Computed values

## triclinic AuSeO₃ (space group P1̄, No. 2), at T = 300 K
r²SCAN+rVV10 results
lattice thermal conductivity along the a axis: 4.9 W m-1 K-1
lattice contribution to the b-axis thermal conductivity: 1.6 W m-1 K-1
lattice thermal conductivity along [001]: 3.3 W m-1 K-1

## orthorhombic LaGaOSe₂ (space group Pca2₁, No. 29), at T = 600 K
r2SCAN results
lattice thermal conductivity along the a axis: 2.2 W m-1 K-1
lattice contribution to the b-axis thermal conductivity: 1.1 W m-1 K-1
lattice thermal conductivity along [001]: 2.6 W m-1 K-1

## monoclinic FeSbO₂F₂ (space group C2/c, No. 15), at T = 600 K
r²SCAN+U results
lattice thermal conductivity along the a axis: 4.0 W m-1 K-1
lattice contribution to the b-axis thermal conductivity: 2.4 W m-1 K-1
lattice thermal conductivity along [001]: 3.4 W m-1 K-1

## trigonal MgZnO₂ (space group P3m1, No. 156), at T = 600 K
r2SCAN results
lattice thermal conductivity along the a axis: 5.1 W m-1 K-1
lattice contribution to the b-axis thermal conductivity: 5.1 W m-1 K-1
lattice thermal conductivity along [001]: 3.8 W m-1 K-1

## kalininite (zinc thiochromite), at T = 600 K
r2SCAN results
phononic part of the thermal conductivity: 10 W m-1 K-1
isotopically pure lattice thermal conductivity: 10 W m-1 K-1
lattice thermal conductivity of a polycrystal with 100 nm grains: 5.3 W m-1 K-1
phonon thermal diffusivity: 4.4 mm²/s
ρc_v: 2.24 MJ/(m³ K)
heat-capacity-weighted anharmonic linewidth-to-frequency ratio in percent: 1.4

## orthorhombic Hg₂BeTe₃ (space group Cmc2₁, No. 36), at T = 300 K
r²SCAN+rVV10 results
lattice thermal conductivity along the a axis: 0.62 W m-1 K-1
lattice contribution to the b-axis thermal conductivity: 0.74 W m-1 K-1
lattice thermal conductivity along [001]: 0.80 W m-1 K-1

## monoclinic CaZnGe₂O₆ (space group C2/c, No. 15), at T = 300 K
r2SCAN results
phononic part of the thermal conductivity: 6.0 W m-1 K-1
isotopically pure lattice thermal conductivity: 6.1 W m-1 K-1
lattice thermal conductivity of a polycrystal with 100 nm grains: 4.0 W m-1 K-1
phonon thermal diffusivity: 2.6 mm²/s
ρc_v: 2.31 MJ/(m³ K)
heat-capacity-weighted anharmonic linewidth-to-frequency ratio in percent: 2.0

## stannite copper manganese tin selenide, at T = 300 K
r2SCAN results
lattice thermal conductivity along the a axis: 4.8 W m-1 K-1
lattice contribution to the b-axis thermal conductivity: 4.8 W m-1 K-1
lattice thermal conductivity along [001]: 4.7 W m-1 K-1